With r2SCAN meta-GGA, we obtain for ThSi2-type BaGe2 [I4_1/amd] a B0 of 44 GPa.
With r2SCAN meta-GGA, we obtain for rhombohedral Lu2O6Pb3 [R-3c] a B0 of 63 GPa.